Simulation summary

compound	symmetry	experiment	theory	remark	ΔE$_f$ [eV atom⁻¹]
MoTaZr$_2$C$_4$	C2/m	-	GGA-PBE	-	-0.65
SnSiO4	I41md	-	LDA	doubtful: it includes the strain energy of another functional's geometry	-2.43
MgY2Se4	P-6m2	-	MS2	doubtful: it includes the strain energy of another functional's geometry	-1.58
ordered PbHf$_{0.5}$Zr$_{0.5}$O$_3$	I4mm	-	LDA	doubtful: it includes the strain energy of another functional's geometry	-2.81
Ge$_2$BiSbSe$_5$	R3m	-	r²SCAN	doubtful: it includes the strain energy of another functional's geometry	-0.23
AlPO4	P21	AlPO4 (berlinite, P3121): formation enthalpy = -1733.4 kJ/mol (298.15 K)	GGA-PBEsol	doubtful: it includes the strain energy of another functional's geometry	-2.69
SnMg$_2$PBr$_3$	P4/mmm	-	LDA	-	-1.02
ScBi2GaO6	R3	-	GGA-PBE	-	-1.91